1. low-density amorphous InGaZnO4 (5.53 g/cm³), O atom (bonded to 1 In and 3 Zn at 1.93 to 2.22 Å), defect-free, quenched sample 7: HSE06 on r2SCAN geometries (remark: such values missed their lab check; a learned potential made the glass) ¹⁷O quadrupole coupling C_Q (eQV_zz/h) 1.65 MHz
2. low quartz (SiO2), C–C complex (C_Si–C_Si), charge +1, spin 1/2, about C1 symmetry, nucleus: O with 2 Si at 1.61 Å, 2.61 Å from the atom with the most spin: r2SCAN on HSE06 geometries CQ(¹⁷O) -5.01 MHz, Voronoi spin population of the atom 0.045 electrons